Computed values

[HSE06 hybrid DFT] MgCdZnSe3 (space group P3m1): a-axis length = 4.193 Å, c-axis lattice parameter = 10.30 Å, crystallographic density Dx = 4.649 g cm⁻³, average nearest-neighbour interatomic distance = 2.535 Å, minimum interatomic distance = 2.463 Å